GeAsSe [Pnna, no. 52], ε_[010] = +0.75%, uniaxial by rVV10 → energy relative to the unstrained structure 0.214 meV per atom, σ_uniaxial (tensile > 0) 0.342 GPa